Simulation summary

## Ag2HgZnF4 (space group I-42m), (213) surface
DFT-r2SCAN results
remark: perhaps lowered by a distortion
surface energy per unit area: 0.09 J/m2

## Ti11BiN11 (space group I4/mmm), (001) surface plane
DFT-r2SCAN results
surface energy per unit area: 0.09 J/m2

## AlMn3Ti2 (space group P63/mmc), (0001) surface plane
DFT-r2SCAN results
surface energy per unit area: 2.32 J/m2

## Mn2B5 (space group P63/mmc), (10-11) surface, no spin
DFT-r2SCAN results
surface energy per unit area: 3.29 J/m2

## In13P11S3 (space group P3), (10-10) surface plane
r²SCAN+rVV10 results
surface energy per unit area: 0.73 J/m2

## Sn3PbTe4 (space group Pm-3m), (110) surface plane
r²SCAN+rVV10 results
surface energy per unit area: 0.40 J/m2

## CoYSi2 (space group Cmcm), (131) surface plane, treated as non-magnetic
DFT-r2SCAN results
surface energy per unit area: 1.51 J/m2

## B2S (space group I41/amd), (107) surface plane
DFT-r2SCAN results
remark: may be polar
surface energy per unit area: 1.79 J/m2

## Cr16NiBeCd6S32 (space group Cm), (101) surface plane
DFT-r2SCAN results
remark: may be polar
surface energy per unit area: 0.95 J/m2

## GeTcO4 (space group P2/c), (120) surface plane
DFT-r2SCAN results
surface energy per unit area: 1.70 J/m2

## LiGaI4 (space group P21/c), (13-3) surface
r²SCAN+rVV10 results
remark: perhaps lowered by a distortion
surface energy per unit area: 0.14 J/m2

## Os3Zr3Si2B (space group P-62m), (10-10) surface plane
DFT-r2SCAN results
surface energy per unit area: 2.59 J/m2

## TiCr3Al2 (space group P-3m1), (10-13) surface
DFT-r2SCAN results
surface energy per unit area: 1.97 J/m2

## NaRaP (space group P-62m), (10-10) surface
DFT-r2SCAN results
remark: may be polar
surface energy per unit area: 0.59 J/m2

## ordered Hg0.5Cd0.5SiP2 (space group I-4), (102) surface plane
r²SCAN+rVV10 results
surface energy per unit area: 0.94 J/m2

## Ir4Bi3CeO14 (space group R-3m), (21-31) surface plane
DFT-r2SCAN results
surface energy per unit area: 1.17 J/m2